Computed values

Within DFT-PBEsol, InAl₂SbAs₂ (Imm2, No. 44) is found to have a directionally averaged hole effective mass (harmonic mean) of 0.114 m_0. Si₄N₄SO (Cm, No. 8) was studied in SCAN (remark: doubtful), where its directionally averaged hole effective mass (harmonic mean) equals 2.215 m_0. Within r2SCAN+D3(BJ), Rb₄GaVF₁₂ (P-3m1, No. 164) (uniaxially strained by +1.5% along [0001]) (remark: doubtful) is found to have a directionally averaged hole effective mass (harmonic mean) of 6.335 m_0. Within DFT-r2SCAN, ordered Cd₀.₅Zn₀.₅S (Ima2, No. 46) ((100) biaxial strain, ε = -4.5%) is found to have a directionally averaged hole effective mass (harmonic mean) of 0.453 m_0, a strain energy of 31.66 meV atom⁻¹ and an average in-plane stress (σxx + σyy)/2 (tensile > 0) of -4.757 GPa. SnWO₅ (Pm, No. 6) was studied in DFT-PBE (remark: doubtful), where its directionally averaged hole effective mass (harmonic mean) equals 2.148 m_0. Within DFT-PBEsol, In2Ga3Al3N8 (Pm) is found to have a directionally averaged hole effective mass (harmonic mean) of 0.540 m_0. defect chalcopyrite CdAl₂Te₄ was studied in DFT (LDA), where its directionally averaged hole effective mass (harmonic mean) equals 0.267 m_0. Within DFT-PBEsol, Ge₂ZrSnO₆ (R3m, No. 160) ((10-10) biaxial strain, ε = +2%) (remark: doubtful) is found to have a directionally averaged hole effective mass (harmonic mean) of 2.027 m_0. Within PBE+D3, orthorhombic SiS2 (Ibam) (-0.75% uniaxial strain along [010]) is found to have a directionally averaged hole effective mass (harmonic mean) of 1.574 m_0, a strain energy of 0.035 meV atom⁻¹ and an axial stress under uniaxial loading (tensile positive) of -0.060 GPa. AlBN2 (Amm2) (at 1.5 GPa) was studied in rVV10, where its directionally averaged hole effective mass (harmonic mean) equals 1.614 m_0. KNa₇B₄O₁₀ (P1, No. 1) was studied in PBE+D3 (remark: doubtful), where its directionally averaged hole effective mass (harmonic mean) equals 5.628 m_0. In5GaAs2P4 (P1) (-3% uniaxial strain along [010], other dimensions held) was studied in DFT-PBEsol, where its directionally averaged hole effective mass (harmonic mean) equals 0.110 m_0, its strain energy equals 8.290 meV atom⁻¹ and its axial stress under uniaxial loading (tensile positive) equals -3.497 GPa. Tl₂MoO₆ (P-31m, No. 162) was studied in vdW-DF-C09 (remark: doubtful), where its directionally averaged hole effective mass (harmonic mean) equals 1.264 m_0. Within WC, Cs₂Li₂TeSe₃ (P3m1, No. 156) (under an applied pressure of 0.5 GPa) (remark: doubtful) is found to have a directionally averaged hole effective mass (harmonic mean) of 1.537 m_0. Within DFT (LDA), spinel CdIn₂S₄ is found to have a directionally averaged hole effective mass (harmonic mean) of 0.899 m_0. In experiments on it, the hole mass is 0.3 m_e. Within rSCAN, a 2D form of ZrSn₃S₈ is found to have a directionally averaged hole effective mass (harmonic mean) of 0.392 m_0. HfZrTi₂O₈ (C222, No. 21) was studied in DFT-PBE (remark: doubtful), where its directionally averaged hole effective mass (harmonic mean) equals 2.737 m_0. Within DFT-PBE, LaYAl2O6 (I-42m) (-3% uniaxial strain along [001]) (remark: doubtful) is found to have a directionally averaged hole effective mass (harmonic mean) of 2.145 m_0. Within r2SCAN+D3(BJ), trigonal Se (P3221) (+1.6% biaxial strain in the (0001) plane) is found to have a directionally averaged hole effective mass (harmonic mean) of 0.395 m_0, a strain energy of -0.042 meV atom⁻¹ and an average in-plane stress (σxx + σyy)/2 (tensile > 0) of 0.320 GPa. In the lab, unstrained Se (trigonal, P3121) shows a hole mass of 1.4 m_e (density-of-states). Within GLLB-SC, Li₆TeO₆ (R-3, No. 148) ((0001) biaxial strain, ε = +3.6%) (remark: doubtful) is found to have a directionally averaged hole effective mass (harmonic mean) of 8.140 m_0. Within DFT-PBE, Ruddlesden–Popper K₂La₂Ti₃O₁₀ (remark: doubtful) is found to have a directionally averaged hole effective mass (harmonic mean) of 1.991 m_0. Within DFT-PBE, Pb₂ZrTiO₆ (I4mm, No. 107) (uniaxially strained by +0.5% along [001]) is found to have a directionally averaged hole effective mass (harmonic mean) of 0.556 m_0, a strain energy of -0.039 meV atom⁻¹ and an axial stress under uniaxial loading (tensile positive) of 0.073 GPa. TiGeO₄ (F-43m, No. 216) was studied in DFT-PBE (remark: doubtful), where its directionally averaged hole effective mass (harmonic mean) equals 2.290 m_0. ordered Zr₀.₂₅Ti₀.₇₅O₂ (P2, No. 3) (+1.6% strain along [001], no Poisson relaxation) was studied in DFT-PBEsol, where its directionally averaged hole effective mass (harmonic mean) equals 1.937 m_0, its strain energy equals 2.863 meV atom⁻¹ and its axial stress under uniaxial loading (tensile positive) equals 5.358 GPa. ordered Ge₁.₅Si₁.₅N₄ (Cc, No. 9) (under an applied pressure of 5 GPa) was studied in r2SCAN+D3(BJ) (remark: doubtful), where its directionally averaged hole effective mass (harmonic mean) equals 1.368 m_0. Within rev-vdW-DF2, Re₂S₄Cl₅ (P1, No. 1) (remark: doubtful) is found to have a directionally averaged hole effective mass (harmonic mean) of 3.864 m_0. Within LAK, SiC (P-6m2) (-2% uniaxial strain along [1-100]) (remark: doubtful) is found to have a directionally averaged hole effective mass (harmonic mean) of 0.830 m_0. Experimentally, unstrained SiC (6H, P63mc) has a hole mass of 1 m_e. Within PBE+D4, NaSrIn₃P₄ (P-43m, No. 215) is found to have a directionally averaged hole effective mass (harmonic mean) of 0.175 m_0, a Hill shear modulus of 11.66 GPa, a Young's modulus (Voigt–Reuss–Hill average) of 32.33 GPa, an elastic stiffness coefficient c11 of 68.90 GPa and an elastic stiffness coefficient c12 of 36.63 GPa. Within DFT-r2SCAN, NaLaTi₂O₆ (Amm2, No. 38) (cell parameters taken from NaLaHf₂O₆) is found to have a directionally averaged hole effective mass (harmonic mean) of 1.435 m_0. ordered Mg₀.₅Zn₀.₅O (Cm, No. 8) ((100) plane strained biaxially by +2%, remaining dimensions unchanged) was studied in DFT-r2SCAN, where its directionally averaged hole effective mass (harmonic mean) equals 1.165 m_0, its strain energy equals 9.145 meV atom⁻¹ and its average in-plane stress (σxx + σyy)/2 (tensile > 0) equals 5.923 GPa. GaAl₂N₃ (Cm, No. 8) ((001) biaxial strain, ε = +3.6%) was studied in DFT-PBE, where its directionally averaged hole effective mass (harmonic mean) equals 0.607 m_0, its strain energy equals 30.42 meV atom⁻¹ and its average in-plane stress (σxx + σyy)/2 (tensile > 0) equals 11.75 GPa. Within DFT-PBEsol, ZnInGaTe₄ (C2, No. 5) ((001) biaxial strain, ε = +3%) is found to have a directionally averaged hole effective mass (harmonic mean) of 0.169 m_0, a strain energy of 11.54 meV atom⁻¹ and an average in-plane stress (σxx + σyy)/2 (tensile > 0) of 1.918 GPa.